Calculations on the (110) face of InRu<sub>4</sub>Sc<sub>5</sub> (P4/mmm, No. 123) (4.5 Å thick film) with r²SCAN+D3(BJ)-ATM (remark: doubtful) yield an electronic density of states near the Fermi level (within about 0.2 eV) of 0.727 states/eV per atom.
With GAM, we obtain for the (11-20) face of Ga<sub>2</sub>Ni<sub>2</sub>ScLa (P-3m1, No. 164) (8.5 Å thick film) an electronic density of states near the Fermi level (within about 0.2 eV) of 1.062 states/eV per atom.
With HISS, we obtain for inverse Heusler AlCoFe<sub>2</sub> an electronic density of states near the Fermi level (within about 0.2 eV) of 0.555 states/eV per atom, a spin polarization near the Fermi level of -60.55 % and a maximum local spin moment of 3.025 Bohr magnetons.
Calculations on MoRbTeO<sub>6</sub> (P312, No. 149) with DFT (r2SCAN) yield an electronic density of states near the Fermi level (within about 0.2 eV) of 0.209 states/eV per atom.